r2SCAN run on rhombohedral hafnium titanium nitride (Hf4TiN5) (#166) finished: G = 171 GPa, Young's modulus = 426 GPa, Poisson's ratio = 0.24, ρ = 12.3 g/cm^3, bulk modulus of elasticity = 278 GPa, universal anisotropic index = 0.34
r2SCAN run on Li2CdGe (Fm-3m) finished: average net Bader charge per Li atom = 0.85 e, average net Bader charge per Cd atom = -0.34 e, average net Bader charge per Ge atom = -1.36 e